{"compound": "Al2B2N3As", "space_group": "P-6m2", "method": "r2SCAN", "remark": "doubtful: it includes the strain energy of another functional's geometry", "heat of formation [eV per atom]": -0.25}
{"compound": "In₂BAsSb₂", "space_group": "No. 6", "method": "PET-MAD-S 1.6 (machine-learned potential)", "remark": "without LO-TO splitting", "maximum zone-center phonon frequency (no LO-TO splitting) [cm^-1]": 517}